| crystal | symmetry | case | theory | remark | result |
|---|---|---|---|---|---|
| cubic scandium(III) oxide | Ia-3, no. 206 | pair made of Zr replacing Sc and N replacing O, charge 0, on the Sc site with 6 O at 2.08 to 2.16 Å, atom: N with 1 Zr at 2.02 Å and 3 Sc at 2.08 to 2.16 Å, part of the defect | HSE06 ΔSCF on r2SCAN geometries | such values missed their lab check | N 1s BE shift referenced to the nitrogen-on-oxygen defect with charge -1 0.70 eV |
| cubic gallium(III) phosphide | - | pair made of O replacing P and Cd replacing Ga, charge state 0, C_3v symmetry | PBEsol at r2SCAN's lattice | - | ⟨d(O–Ga)⟩ (defect O, 3 neighbors, 64-site cell, 1 k-point) 2.069 Å |